r2SCAN ΔSCF run on amorphous indium gallium oxide with an atomic In:Ga ratio of 2:1, nearest metal to an H on metal at an O vacancy holding one H (charge -1; with two electrons trapped on metals) (remark: not checked against measurements; a learned potential made the glass; without the cell's charged background, about 0.2 eV higher per unit of positive charge; most sites may ionize in a larger cell; some sites include a lasting rearrangement of the glass; most sites are probably less stable than at charge +1) finished: In 3d XPS binding-energy shift from the element's average in the defect-free film (mean over 8 In-occupied sites) = -0.11 eV, In 3d XPS binding-energy shift from the element's average in the defect-free film (lowest of 8 sites occupied by In) = -0.48 eV, In 3d core-level shift (CLS) from the mean In 3d BE of the defect-free film, maximum across the 8 sites that are In = 0.59 eV